Calculated properties

Q: What does r²SCAN on r²SCAN+rVV10 geometries give for an O atom (in C3H6O; bonded to C, and to Ti of the surface; accepting an H bond from O) of reacted acetone (turned into C3H7O2 (with OH from the slab, on Ti)) on hydroxylated anatase TiO2(001), with 4.7 terminal OH per nm² (coverage 0.78 per nm²) (remark: the real surface's full reconstruction is left out; other products may be lower)?
A: The net Bader charge of the oxygen atom in the ground state is -1.15 e, the final-state partial charge on O from Bader analysis, including the charge of the core hole is -0.71 e and the ΔN_Bader of the adsorbate (core-hole state minus ground state, overestimates charge transfer) is 0.42.

Task: estimate the HSE06+D3(BJ) result for a near-interface S vacancy complexed with 2 F atoms at a-HfO2/monolayer MoS2 (d = 1.5 Å from interface 1 into ML MoS2) (remark: one site in one model; includes a wider rearrangement of the stack; not checked against measurements).
Answer: E_b relative to 2 free F atoms (positive if bound), at fixed charge q = +1 7.48 eV

Task: estimate the r²SCAN on HSE06 geometries result for a lanthanum–yttrium defect pair (La_Zr–Y_Zr) in Hf1 O4 Zr1 (space group Pc, #7) (polar orthorhombic phase, Hf and Zr in alternate (001) planes, charge -1, spin 1/2, about C1 symmetry, nucleus: Zr with 7 O at 2.05 to 2.21 Å, 3.11 Å from the atom with the most spin) (remark: this charge is never the stable one; the isotropic part lacks core polarization; in a test radical the isotropic part was over 25% off the all-electron value).
Answer: axial hyperfine parameter b of ⁹¹Zr (defined by A∥ = a + 2b) 0.19 MHz

Task: estimate the r²SCAN result for a carbon–gallium defect pair (C_N–Ga_Al) in wurtzite AlN (space group P63mc, #186) (lowest-energy configuration for each charge state) (remark: its two charges lie on unlike sites or axes; not checked against measurements).
Answer: trap level E_t − E_v (-/0) 1.20 eV, pressure derivative of the (0/-1) level position above the valence-band maximum 4 meV/GPa and pressure derivative of the (0/-1) level depth below the conduction-band minimum 38 meV/GPa

Task: estimate the HSE06 result for a nitrogen–vacancy defect pair (N_O–V_O) in alpha-Al2O3 (μ_tot(q = +2) = 1 μB, μ_tot(q = +1) = 0 μB, q = +1 in a metastable atomic configuration).
Answer: trap level E_t − E_v (+/2+) 2.00 eV and trap depth E_c − E_t (+/2+) 6.12 eV

Q: What does r²SCAN ΔSCF on r²SCAN+rVV10 geometries give for a surface Hf atom (bonded to 6 O, and to O of the adsorbate; 1.9 Å below the adsorbate-free surface's top heavy atom) beside the adsorbed product of the step O-H* + AlMe2(OiPr) → O-AlMe(OiPr)* + CH4 on hydroxyl-terminated monoclinic HfO2 (-111) (terminal OH: 2.3 nm⁻², bridging OH: 2.3 nm⁻², H2O: 2.3 nm⁻²) (surface concentration Γ = 0.76 nm⁻²) (remark: its lab check passed, but had no case like this; the product may have lower forms; less sure for a transition metal in a compound)?
A: The Hf 4f7/2 core-level shift with respect to the substrate line is 0.27 eV, the initial-state term of ΔE_B(Hf 4f7/2) relative to the substrate line is 0.20 eV and the relaxation contribution to the Hf 4f7/2 chemical shift with respect to the substrate peak is 0.07 eV.

Task: estimate the r²SCAN+rVV10 result for a single Ta adatom on Cu(110) under 3% of biaxial tension (remark: the adatom is metastable, as it's lower once it enters or rearranges the surface).
Answer: d_min(adatom–Cu) at the lowest-energy adsorption site 2.41 Å, adatom z coordinate at its ground-state site, with the clean surface's topmost atom at z = 0 1.10 Å, Bader charge at the preferred adsorption site 0.78 e and abs(m_s) of the adatom from Hirshfeld partitioning, lowest-energy adsorption site 1.10 Bohr magnetons

Task: estimate the HSE06 result for a carbon–vacancy defect pair (C_Si–V_O) in alpha-quartz SiO2 (space group P3221, #154) (spin-polarized, total moment 1 μB at charge state -1 and 0 μB at charge state -2) (remark: it has rearranged away from the named sites; such barriers missed their lab check, and real ones can be far lower).
Answer: classical electron trapping barrier from configuration-coordinate potential energy curves, defect charge -1 before capture 0.20 eV and activation barrier for capture of an electron at charge -1, Marcus model 0.20 eV

Q: What does LAK on r²SCAN geometries give for a Ga atom (bonded to 4 O; 3.32 Å from the defect) at interstitial H (charge -1; as a hydroxyl; nearest metals Zn at 2.7 Å, In at 2.7 Å, In at 3.1 Å, Zn at 3.2 Å and Ga at 3.3 Å) in non-crystalline In–Ga–Zn oxide with [In]:[Ga]:[Zn] = 1:4:1 (remark: such values missed their lab check; a learned potential made the glass; metals trap two of the electrons, and in HSE06 such forms are almost never as stable as charge +1)?
A: The ⁷¹Ga quadrupolar coupling constant C_Q is 22.5 MHz.

Task: estimate the r²SCAN with semicore states result for an O atom (bonded to 1 Ga and 3 Zn at 1.88 to 2.12 Å) in Ga-Zn-O in the amorphous phase (Ga:Zn at. ratio 1:5) (melt-quench model no. 3, without defects) (remark: such values missed their lab check; a learned potential made the glass; the sign means little, as η is near 1).
Answer: ¹⁷O quadrupolar coupling constant C_Q 2.52 MHz

Task: estimate the RPBE on r²SCAN geometries result for niobium replacing aluminum in tetragonal Al2 Cu1 (space group I4/mcm, #140) (chemical-potential range limited by precipitation of the pure elements or by vacancies forming spontaneously, without other compounds as competing phases) (remark: not checked against measurements).
Answer: solution energy of Nb under Cu-rich conditions, relative to bulk Nb 0.02 eV and solution energy of Nb under Al-rich conditions, relative to bulk Nb 0.25 eV

Task: estimate the r²SCAN+rVV10//rev-vdW-DF2 result for the reaction MoCp2Cl2* → MoCp2Cl* + Cl* on Mo(110) precovered with 11.4 O per nm² (cell cross-section 1.75 nm^2) (remark: the same calculation in rev-vdW-DF2 missed its lab check on clean surfaces' barriers; the layer has a lower arrangement that the search missed; the barrier may be far too high, as the path may not begin at the reactant's lowest pose; the layer rearranges into a higher form than its reference, and a lower one may exist; no saddle was found on the path).
Answer: peak energy of the proposed reaction pathway with respect to the adsorbed reactant 0.55 eV

Task: estimate the harmonic transition-state theory on r²SCAN+rVV10//rev-vdW-DF2 result for the reaction Rh(cod)(Cp)* → Rh(cod)* + (Cp)* on Rh(211) precovered with 7.9 O per nm² (1.78 nm² cell, cod: 1,5-cyclooctadiene) (remark: the same calculation in rev-vdW-DF2 missed its lab check on clean surfaces' barriers; the layer rearranges into a higher form than its reference, and a lower one may exist; the slab's lower magnetic state isn't used; may be too fast, as any rise to the separated fragments isn't counted).
Answer: log10 γ (reaction probability per gas-phase collision with the surface, no blocking by the layer, 300 °C) 0.0

Q: What does DD-r²SCAN give for a cadmium–vacancy defect pair (Cd_Ga–V_Ga) in wurtzite GaN (μ_tot(q = 0) = 0 μB, μ_tot(q = -1) = 1 μB, q = -1 in a metastable atomic configuration) (remark: the same atoms are lower as another defect)?
A: The trap level E_t − E_v (-/0) is 2.01 eV and the trap depth E_c − E_t (-/0) is 1.68 eV.

Task: estimate the transition-state theory on RPBE with PBEsol's prefactor result for a single Cu adatom on Al(111) with Co in a quarter of its top layer (remark: not checked against measurements; the adatom is partly embedded, or the surface buckles under it; the clean slab's structure differs between functionals; the added element's arrangement is assumed; the prefactor is assumed, and may be tenfold off).
Answer: single-path hopping rate in the most favourable direction at 25 °C 2.3e-11 s⁻¹, single-path hopping rate in the most favourable direction at 100 °C 1.1e-06 s⁻¹, single-path hopping rate in the most favourable direction at 250 °C 0.23 s⁻¹ and single-path hopping rate in the most favourable direction at 400 °C 200 s⁻¹

Q: What does optB88-vdW//rev-vdW-DF2 give for IrF6(ads) on NH-precovered Ir(211) with a NH areal density of 7.3 × 10^14 cm⁻² (cell cross-section 1.09 nm^2) (remark: the same calculation in rev-vdW-DF2 missed its lab check on clean surfaces; includes a transfer of charge that depends on the cell, and is probably overstated)?
A: The adsorption energy ΔE_ads (exothermic negative) is -3.41 eV.

Q: What does r²SCAN ΔSCF give for the O atom (of those within 4 Å) whose 1s level changes most at an O vacancy holding two H (charge 0) in In-Zn-O in the amorphous phase (In:Zn at. ratio 1:2) (remark: not checked against measurements; a learned potential made the glass; some sites include a lasting rearrangement of the glass)?
A: The average O 1s chemical shift from the mean oxygen binding energy in the defect-free film (8 sites) is -0.14 eV, the O 1s BE shift vs. the defect-free film's O mean (lowest of 8 sites) is -0.66 eV, the O 1s binding energy minus its mean over O atoms in the defect-free film, highest of 8 sites is 0.61 eV, the 1σ spread of the O 1s core-level binding-energy shift over 8 sites is 0.44 eV, the O 1s core-level binding energy shift relative to the O average in the defect-free film, averaged over the 3 sites bonded to 2 In and 1 Zn is -0.16 eV and the O 1s core-level binding energy shift relative to the O average in the defect-free film, averaged over the 3 sites bonded to 2 In and 2 Zn is -0.05 eV.

Task: estimate the LAK on r²SCAN geometries result for an In atom (with a share of the trapped electrons; neighbours O at 2.13, 2.20 and 2.30 Å; nearest metal In at 2.93 Å; 3.19 Å from the defect) at interstitial H (charge -1; as a hydroxyl; nearest metals Ga at 2.6 Å, Ga at 2.7 Å, In at 2.7 Å, In at 2.8 Å and In at 3.2 Å) in non-crystalline In–Ga–Zn oxide with [In]:[Ga]:[Zn] = 3:1:1 (remark: such values missed their lab check, which had only other elements; a learned potential made the glass; metals trap two of the electrons, and in HSE06 such forms are almost never as stable as charge +1).
Answer: quadrupole coupling constant C_Q of ¹¹⁵In -427 MHz and electric-field-gradient (EFG) asymmetry η 0.26

Task: estimate the ωB97M-V/SMD//B3LYP-D4 result for the second transition state in the aqueous cleavage of the Si-O bond of SiF3-OSi(OH)3 (a cluster model of SiO2) by acetic acid (3 further explicit waters, etchant at 1 mol/L, associative path; at this point: Si-O forms).
Answer: Si–O(leaving group) Wiberg bond index 0.68, intrinsic atomic orbital (IAO) charge on the Si center 2.00 e, IAO atomic charge on the departing O atom -1.03 e and WBI of the forming Si–O bond 0.10

Task: estimate the G0W0@ωB97X-D3(BJ)//ωB97X-D3(BJ) result for gaseous TiCp(OH)2 (name: (cyclopentadienyl)dihydroxotitanium) (remark: not checked against measurements).
Answer: E_B of occupied level 7 (numbered from the HOMO, degenerate levels grouped) 13.4 eV, E_B of occupied level 8 (numbered from the HOMO, degenerate levels grouped) 13.5 eV, E_B of occupied level 9 (numbered from the HOMO, degenerate levels grouped) 14.0 eV, E_B of occupied level 10 (numbered from the HOMO, degenerate levels grouped) 16.0 eV, E_B of occupied level 11 (numbered from the HOMO, degenerate levels grouped) 17.8 eV and E_B of occupied level 12 (numbered from the HOMO, degenerate levels grouped) 18.2 eV

Q: What does r²SCAN+rVV10 on r²SCAN geometries give for one impact of a neutral 25 eV Kr atom on (2×1)-reconstructed silicon (100) surface with one fluorine atom bonded to each dimer atom (normal incidence, impact parameter 1.31 Å to Si (2.5 Å below the top) and 0.63 Å to another Si (3.9 Å below the top), slab at 0 K) (remark: not checked against measurements; one trajectory, not a mean)?
A: The ΔE_lasting = E(relaxed slab with Kr) + E(whatever left it, at rest) − E(untouched slab) − E(free Kr) is 6.42 eV.

Q: What does r²SCAN on HSE06 geometries give for a boron–silicon defect pair (B_C–Si_C) in 4H-SiC (space group P63mc, #186) (4H polytype, charge 0, spin 1/2, on the quasi-cubic site of C and the quasi-cubic site of C, about C1 symmetry, nucleus: C with 4 Si at 1.88 to 1.90 Å, 6.15 Å from the atom with the most spin)?
A: The spin-up minus spin-down electron count in the atom's Voronoi cell is 0.042 electrons.

Task: estimate the optB88-vdW//rev-vdW-DF2 result for CH3I on Pt(111) (remark: the same calculation in rev-vdW-DF2 missed its lab check).
Answer: adsorption energy ΔE_ads (exothermic negative) -1.07 eV and formation energy referenced to gas-phase CH4, HI and H2 -0.44 eV

Task: estimate the optB86b-vdW on r²SCAN geometries result for vacancy-mediated cadmium diffusion in hexagonal N1 Nb1 (space group P-6m2, #187) (Nb-site species + V_Nb pair, chemical-potential range cut off by elemental precipitation or spontaneous vacancies, stability against other compounds not imposed) (remark: the same calculation in r2SCAN missed its lab check; diffusion in real samples may be far faster).
Answer: activation energy of diffusion with equilibrium vacancies, Nb-rich 6.18 eV and activation energy of diffusion with equilibrium vacancies, N-rich 3.51 eV